First-principles data

Compound, Case, Theory, Remark, Result
α-quartz SiO2(0001) surface at a geminal hydroxyl coverage of 9.7 nm⁻², "N atom (in C12H33HfN4; bonded to H, 2 C and Hf; donating an H bond to O) of reacted Hf(NEtMe)4 (turned into C12H33HfN4 (with H from the slab, on O)), at a coverage of 0.70/nm²", r²SCAN+rVV10, other products may be lower, N-H bond distance 1.02 Å; N-C bond distance 1.48 Å; N-Hf bond distance 2.37 Å; H···O distance as donor D in D–H···O 2.05 Å; height h above the top non-H atom of the adsorbate-free slab 2.3 Å
β-Si3N4(0001) with 6.0 NH2 and 6.0 NH per nm², "N atom (in CH5AlN; bonded to 2 H and Al; accepting 3 H bonds from N) of the adsorbed product of the step N-AlMe2* + NH3 → N-AlMe(NH2)* + CH4 (earlier: AlMe3 monomer binds at N-H and loses Me as CH4), coverage 0.67 per nm²", r²SCAN+rVV10, the product may have lower forms, N-H bond distance 1.02 Å; N-Al bond distance 1.87 Å; d_min(H···A) for H-bonds accepted from N 1.93 Å; height h above the top non-H atom of the adsorbate-free slab 0.8 Å